Relaxed structures from a DFT study of the gas-phase protolysis MoO2Cl2 + CH3C(O)OH → MoO2(CH3C(O)O)Cl + HCl

They can include metastable forms and fragments. Learned potentials proposed many of the starting structures.

A free molecule (2 C, 1 Cl, 3 H, 1 Mo and 4 O atoms, singlet), relaxed in ωB97X-D3(BJ):
11
pbc="F F F"
Mo -0.001 1.929 0.054
C 0.108 -2.093 -0.018
H 0.299 -2.39 -1.062
H 0.925 -2.464 0.613
H -0.859 -2.515 0.286
C 0.051 -0.604 0.028
O -1.003 0.05 -0.262
O 1.061 0.109 0.335
Cl -1.994 2.858 -0.5
O 0.339 2.544 1.557
O 1.074 2.576 -1.031

The reactants' complex (2 C, 2 Cl, 4 H, 1 Mo and 4 O atoms, singlet), relaxed in ωB97X-D3(BJ):
13
pbc="F F F"
Mo 0.621 -1.445 1.825
Cl -0.382 0.015 3.247
Cl -0.426 -2.771 0.226
O 2.135 -0.966 1.356
O 0.915 -2.682 2.887
C -0.374 1.93 -1.372
H -1.274 2.06 -1.989
H -0.365 2.642 -0.539
H 0.501 2.101 -2.017
C -0.311 0.528 -0.846
O -0.098 0.268 0.332
O -0.492 -0.398 -1.771
H -0.452 -1.281 -1.339
